DFT results

Gd2B3C2 (Cmmm) was studied in r²SCAN, where its net magnetic moment μ equals 0.00 Bohr magnetons per atom.
Cu2Al2TeS3 (C2) was studied in r²SCAN (remark: without LO-TO splitting), where its highest phonon wavenumber at q = 0 (without LO–TO splitting) equals 426 cm⁻¹.
Within r²SCAN+U, Li2MnSiO4 (Pmn21) (at 300 K) is found to have a phonon frequency below which 50% of the heat is carried of 70 cm⁻¹ and a phonon frequency below which 90% of the heat is carried of 182 cm⁻¹.
Within HSE06 with spin–orbit coupling, holes in YCl3 (C2/m) is found to have a thermoelectric power at 900 K and a carrier density of 1e+18 cm⁻³ of 767 uV/K, a thermoelectric power at 900 K and a carrier density of 1e+19 cm⁻³ of 568 uV/K, a thermoelectric power at 900 K and a carrier density of 1e+20 cm⁻³ of 371 uV/K and a thermoelectric power at 900 K and a carrier density of 1e+21 cm⁻³ of 185 uV/K.
LiSi2N3 (Cmc21) was studied in HSE, where its ion-clamped dielectric constant equals 3.96, its refractive index n equals 1.99, its linear birefringence equals 0.040, its optical reflectivity at photon energies below E_g equals 0.110 and its electronic polarizability volume equals 6.89 Å³ per formula unit.
Within r²SCAN, Ba4YCuW2O12 (P4/mmm) is found to have a theoretical E_g (with SOC) of 0.11 eV.
LaIrF7 (P21/c) was studied in r²SCAN, where its rms displacement of La along the a axis at 298 K equals 0.081 Å, its square root of the b-axis mean-square displacement of La at 298 K equals 0.088 Å, its root-mean-square displacement of lanthanum along the c axis at 298 K equals 0.085 Å, its rms displacement of Ir along the a axis at 298 K equals 0.086 Å, its square root of the b-axis mean-square displacement of Ir at 298 K equals 0.087 Å and its root-mean-square displacement of iridium along the c axis at 298 K equals 0.079 Å.
Within r²SCAN, MgNi2H3 (Cmce) is found to have a formation enthalpy of -0.20 eV per atom.
CoSnO3 (R-3) was studied in r²SCAN+U, where its root-mean-square displacement of cobalt along the c axis at 298 K equals 0.077 Å, its square root of the mean-square displacement (MSD) of Co along an axis normal to c at 298 K equals 0.068 Å, its root-mean-square displacement of tin along the c axis at 298 K equals 0.066 Å, its square root of the mean-square displacement (MSD) of Sn along an axis normal to c at 298 K equals 0.057 Å, its root-mean-square displacement of oxygen along the c axis at 298 K equals 0.079 Å and its square root of the mean-square displacement (MSD) of O along an axis normal to c at 298 K equals 0.072 Å.
Mn2Se3S (Pm) (at 300 kelvin) was studied in r²SCAN+rVV10, where its median mean free path of heat carriers equals 52 nm, its thermal-conductivity-weighted median phonon group velocity equals 2.3 km/s and its median phonon lifetime (heat-carrying modes) equals 19 ps.
SrMnSbF (P4/nmm) (at 300 kelvin) was studied in r²SCAN, where its phonon frequency below which 50% of the heat is carried equals 49 cm⁻¹ and its phonon frequency below which 90% of the heat is carried equals 117 cm⁻¹.
TiNiSi-type LaPtSn (Pnma) was studied in r²SCAN, where its root-mean-square displacement of La along one axis at 0 K equals 0.038 Å, its root-mean-square displacement of Pt along one axis at 0 K equals 0.036 Å and its root-mean-square displacement of Sn along one axis at 0 K equals 0.037 Å.
Within r²SCAN, ullmannite-type BiIrS (at 600 kelvin) is found to have a cutoff frequency for 50% of the phonon heat transport in 100 nm grains of 61 cm⁻¹ and a cutoff frequency for 90% of the phonon heat transport in 100 nm grains of 98 cm⁻¹.
Within r²SCAN with spin–orbit coupling, ScPt2Si (Cmcm) (remark: The undoped crystal's own electrons and holes change the coefficient by 10 μV/K or more up to 10²¹ per cm³ at 300 K, up to 10²¹ at 600 K and up to 10²¹ at 900 K, and the second set's often at heavier doping and lower temperature too. Those values hang on the overlap, and on giving electrons and holes the same relaxation time) is found to have an intrinsic σ/τ at 300 K of 260 ×10¹⁸ per Ω m s, an intrinsic σ/τ at 600 K of 260 ×10¹⁸ per Ω m s and an intrinsic σ/τ at 900 K of 260 ×10¹⁸ per Ω m s.
Within r²SCAN+U and HSE06, Sr2CoTeO6 (P-1) is found to have an ε_s of 15.2.
Ga7AlSb8 (F-43m) (at 300 kelvin) was studied in r²SCAN+rVV10, where its phonon frequency below which 50% of the heat is carried equals 32 cm⁻¹ and its phonon frequency below which 90% of the heat is carried equals 69 cm⁻¹.
SrZnV2O7 (P21/c) (at 300 kelvin) was studied in r²SCAN, where its lattice thermal conductivity κ_L of an individual 100 nm crystallite along the a axis equals 1.4 W m-1 K-1, its lattice thermal conductivity along the b axis within a single 100 nm grain equals 2.0 W m-1 K-1 and its intragrain lattice thermal conductivity along c for a grain size of 100 nm equals 1.5 W m-1 K-1.
Within r²SCAN+rVV10, InSe (Pnnm) (at 300 kelvin) is found to have a phonon frequency below which 50% of the heat is carried of 32 cm⁻¹ and a phonon frequency below which 90% of the heat is carried of 77 cm⁻¹.
YSbS3 (P21/m) was studied in r²SCAN and r²SCAN+rVV10, where its ε_s equals 26.7.
Within r²SCAN, CaGd2O4 (Fd-3m) is found to have a root-mean-square displacement of Ca along one axis at 0 K of 0.047 Å, a root-mean-square displacement of Gd along one axis at 0 K of 0.032 Å and a root-mean-square displacement of O along one axis at 0 K of 0.057 Å.
N-type conduction in ZrPtGe (Pnma) was studied in r²SCAN with spin–orbit coupling (remark: The undoped crystal's own electrons and holes change the coefficient by 10 μV/K or more up to 10²⁰ per cm³ at 300 K, up to 10²⁰ at 600 K and up to 10²¹ at 900 K, and the second set's often at heavier doping and lower temperature too. Those values hang on the overlap, and on giving electrons and holes the same relaxation time. HSE06 gives these bands no gap), where its highest power factor normalised by the relaxation time at 300 K equals 3.7 ×10¹⁰ W/(m K² s), its highest power factor normalised by the relaxation time at 600 K equals 14 ×10¹⁰ W/(m K² s) and its highest power factor normalised by the relaxation time at 900 K equals 21 ×10¹⁰ W/(m K² s).
Within r²SCAN, hexagonal LiCdBO3 is found to have an ordinary refractive index of 1.797 and a n_c of 1.726.
N-type conduction in Bi2Cu2O2TeSe (P4mm) was studied in r²SCAN with spin–orbit coupling (remark: The undoped crystal's own electrons and holes change the coefficient by 10 μV/K or more up to 10¹⁹ per cm³ at 300 K, up to 10²⁰ at 600 K and up to 10²⁰ at 900 K, and the second set's often at heavier doping and lower temperature too. Those values, of which some even have their sign reversed, hang on the gap, and on giving electrons and holes the same relaxation time. r2SCAN usually makes a gap too narrow. HSE06 gives these bands a gap of 0.25 eV), where its peak thermoelectric power factor per relaxation time at 900 K for a thermopower magnitude of 100 μV/K or more equals 50 ×10¹⁰ W/(m K² s).
Ba4SeS3 (P2/m) (at 600 kelvin) was studied in r²SCAN+rVV10, where its phonon thermal conductivity along the a axis equals 1.8 W m-1 K-1, its κ_ph ∥ b equals 1.9 W m-1 K-1 and its κ_ph ∥ c equals 2.1 W m-1 K-1.